At the r2SCAN+U+rVV10 level, TlCoFe2Cl8 [P-1, No. 2] shows a magnitude of the Co spin magnetic moment with spin-orbit coupling of 2.63 μ_B, a magnitude of the Fe spin magnetic moment with spin-orbit coupling of 3.69 μ_B and a net μ_spin (SOC) of 6.00 μB per formula unit.
At the DFT-r2SCAN level, Ti3V3Sn2 [R32, No. 155] shows a magnitude of the V spin magnetic moment with spin-orbit coupling of 1.52 μ_B.
According to r2SCAN+rVV10, Ag3ReBr2Cl6 [C2/m] has a magnitude of the Re spin magnetic moment with spin-orbit coupling of 1.42 μ_B and a net μ_spin (SOC) of 1.94 μB per formula unit.
According to r2SCAN+U, CeTiSbO6 [P312, No. 149] has a magnitude of the Ce spin magnetic moment with spin-orbit coupling of 0.95 μ_B and a net μ_spin (SOC) of 0.99 μB per formula unit.
According to r2SCAN+U, CoMnPtO6 [P-31c, No. 163] has a magnitude of the Mn spin magnetic moment with spin-orbit coupling of 2.70 μ_B, a magnitude of the Pt spin magnetic moment with spin-orbit coupling of 0.18 μ_B and a net μ_spin (SOC) of 2.09 μB per formula unit.
At the r2SCAN+rVV10 level, Rb3Th2PuSe6 [C2/m, No. 12] shows a magnitude of the Th spin magnetic moment with spin-orbit coupling of 0.17 μ_B and a magnitude of the Pu spin magnetic moment with spin-orbit coupling of 5.05 μ_B.
At the DFT-r2SCAN level, Hf2TiSe4 [C2/m, No. 12] shows a magnitude of the Ti spin magnetic moment with spin-orbit coupling of 1.15 μ_B.
At the r2SCAN+rVV10 level, ordered USe1.5S0.5 [C2/m, No. 12] shows a magnitude of the U spin magnetic moment with spin-orbit coupling of 1.82 μ_B.
According to DFT-r2SCAN, LaY2PuS4 [P2/m, No. 10] has a magnitude of the Pu spin magnetic moment with spin-orbit coupling of 4.91 μ_B.
According to r2SCAN+rVV10, NpSnCl6 [R-3] has a magnitude of the Np spin magnetic moment with spin-orbit coupling of 2.73 μ_B and a net μ_spin (SOC) of 2.87 μB per formula unit.
At the r2SCAN+U level, CsLiNpBr5 [C2/c, No. 15] shows a magnitude of the Np spin magnetic moment with spin-orbit coupling of 3.65 μ_B.
At the DFT-r2SCAN level, TlPu(SO4)2 [C2/m, No. 12] shows a magnitude of the Pu spin magnetic moment with spin-orbit coupling of 4.34 μ_B and a net μ_spin (SOC) of 4.87 μB per formula unit.